Calculations on V3Fe (Pm-3n) with r²SCAN+rVV10 yield a density of states within about 0.2 eV of the Fermi energy of 0.752 states/eV per atom. With EV93, we obtain for rhombohedral Cu₂NiMoO₆ (R3, No. 146) (lattice parameters set to Mn₂NiMoO₆ values) a net magnetic moment μ of 0.24 μB/atom.